Simulation summary

transition-state theory on optB88-vdW//r2SCAN+rVV10 predicts that the reaction HfCp(NMe2)3 → Hf(C5H5)(NMe2)2* + NMe2* (HfCp(NMe2)3 = (cyclopentadienyl)tris(dimethylamido)hafnium) at a full inhibitor layer of octylphosphonic acid (bound by OctPO3H2 → PC8H18O3* + ½ H2; 5.4 per nm²) on clean (110) facet of W (1.48 nm² periodic slab, gas held at 10 Pa) (remark: not checked against measurements; a structure isn't fully relaxed; a surface atom is drawn up, over an unknown barrier; from a constrained structure, not a true saddle; its electronic state is in doubt; with estimated vibrations) has a log10 of the forward rate constant from the adsorbed state (s⁻¹) at 250 °C of -123.7. transition-state theory on ωB97M-V//r2SCAN+rVV10 gives the reaction N-H* + Ru(dmpd)2 → N-Ru(dmpd)* + Hdmpd (Ru(dmpd)2 = bis(2,4-dimethylpentadienyl)ruthenium) at a full inhibitor layer of acetylacetone (enol) (bound by Hacac + NH2* → C5H7O2* + NH3; 3.4 per nm²) on amorphous Si3N4 surface with 4.3 NH2 nm⁻² and 4.3 NH nm⁻² (1.16 nm² periodic slab, gas held at 10 Pa) (remark: not checked against measurements; from a constrained structure, not a true saddle; its edge-sharing tetrahedra may be unusually reactive; one patch of a glass that a learned potential made; the slab has a lower form; with estimated vibrations) a log10 of the forward rate constant from the adsorbed state (s⁻¹) at 250 °C of -83.4.